rhombohedral Bi<sub>2</sub>Ge<sub>3</sub>Te<sub>6</sub> [R3m], for T = 300 K by r2SCAN+rVV10 (remark: metallic, and in good metals electrons carry most of the heat; the lattice part leaves out scattering by electrons, so may be too high) -> lattice thermal conductivity 1.4 W/(m K), isotopically pure lattice thermal conductivity 1.4 W/(m K), lattice thermal conductivity in 100 nm grains 1.2 W/(m K), lattice thermal diffusivity 1.0 mm²/s, isochoric heat capacity 1.33 MJ/(m³ K), heat capacity weighted anharmonic linewidth percent of frequency 1.9
wolframite-type FeNbO<sub>4</sub>, for T = 600 K by r2SCAN+U -> lattice thermal conductivity 4.2 W/(m K), isotopically pure lattice thermal conductivity 4.2 W/(m K), lattice thermal conductivity in 100 nm grains 3.5 W/(m K), lattice thermal diffusivity 1.2 mm²/s, isochoric heat capacity 3.49 MJ/(m³ K), heat capacity weighted anharmonic linewidth percent of frequency 4.8
tetragonal Cu<sub>2</sub>MgS<sub>4</sub>Si [I-42m], for T = 600 K by r2SCAN meta-GGA -> lattice thermal conductivity 2.7 W/(m K), isotopically pure lattice thermal conductivity 2.7 W/(m K), lattice thermal conductivity in 100 nm grains 1.8 W/(m K), lattice thermal diffusivity 1.3 mm²/s, isochoric heat capacity 2.15 MJ/(m³ K), heat capacity weighted anharmonic linewidth percent of frequency 6.2
olivine AsLiNiO<sub>4</sub>, for T = 300 K by r2SCAN+U -> lattice thermal conductivity (a) 3.7 W/(m K), lattice thermal conductivity (b) 5.5 W/(m K), lattice thermal conductivity (c) 4.7 W/(m K)
tetragonal CuGeInS<sub>4</sub> [I-4], for T = 600 K by r2SCAN meta-GGA -> lattice thermal conductivity 3.3 W/(m K), isotopically pure lattice thermal conductivity 3.3 W/(m K), lattice thermal conductivity in 100 nm grains 2.0 W/(m K), lattice thermal diffusivity 1.8 mm²/s, isochoric heat capacity 1.80 MJ/(m³ K), heat capacity weighted anharmonic linewidth percent of frequency 4.7
double perovskite Cs<sub>2</sub>F<sub>6</sub>InNa, for T = 300 K by r2SCAN meta-GGA -> lattice thermal conductivity 1.4 W/(m K), isotopically pure lattice thermal conductivity 1.4 W/(m K), lattice thermal conductivity in 100 nm grains 1.1 W/(m K), lattice thermal diffusivity 0.66 mm²/s, isochoric heat capacity 2.15 MJ/(m³ K), heat capacity weighted anharmonic linewidth percent of frequency 5.3
RbBS3 [P21/c], at 600 K by r2SCAN meta-GGA -> lattice thermal conductivity 0.58 W/(m K), isotopically pure lattice thermal conductivity 0.59 W/(m K), lattice thermal conductivity in 100 nm grains 0.55 W/(m K), lattice thermal diffusivity 0.35 mm²/s, isochoric heat capacity 1.63 MJ/(m³ K), heat capacity weighted anharmonic linewidth percent of frequency 7.7
As2TeSe6 [C2/m], at 300 K by r2SCAN+rVV10 (remark: metallic, and in good metals electrons carry most of the heat; the lattice part leaves out scattering by electrons, so may be too high) -> lattice thermal conductivity 2.5 W/(m K), isotopically pure lattice thermal conductivity 2.5 W/(m K), lattice thermal conductivity in 100 nm grains 1.9 W/(m K), lattice thermal diffusivity 1.5 mm²/s, isochoric heat capacity 1.65 MJ/(m³ K), heat capacity weighted anharmonic linewidth percent of frequency 4.5